Formula  Space group  Case  Functional  Remark  S-wave velocity of the polycrystalline material [km s⁻¹]  Debye temperature derived from elastic moduli [K]
WTeO6  P-3  -  MACE-MPA-0 (machine-learned potential)  -  3.658  507.4
tetragonal GaRh2U2  P4/mbm, no. 127  -  PBEsol  -  1.595  202.2
FeP  I4/mmm  -  r²SCAN  -  3.062  426.0
orthorhombic ScY2LaP4  Imma, no. 74  ordered, space group Imma, 62% unlike pairs  PET-OMat-S (machine-learned potential)  -  3.387  392.3
Cd3Zn2Se4Te  Imm2  -  r²SCAN  -  1.866  207.1
orthorhombic BiMg2KRbSb  Amm2, no. 38  -  SevenNet-0 (machine-learned potential)  -  1.542  155.3
rhombohedral TaCr3Cu2S8  R-3m, no. 166  -  r²SCAN  not the ground state  3.029  387.5
tetragonal Co2MoCrTi4  P4/mmm, no. 123  -  r²SCAN  -  3.301  450.9
tetragonal AlGa2InP4  I-4, no. 82  -  r²SCAN  -  3.566  423.7
monoclinic NiFeCaSi2  C2, no. 5  -  SevenNet-0 (machine-learned potential)  -  3.045  408.7
orthorhombic SnCd2GeP4  Aem2, no. 39  -  PET-OMat-S+D3(BJ) (machine-learned potential)  -  2.568  296.6
orthorhombic Ga2ZnPo4  Aem2, no. 39  -  PET-MAD-S 1.6 (machine-learned potential)  -  1.505  155.4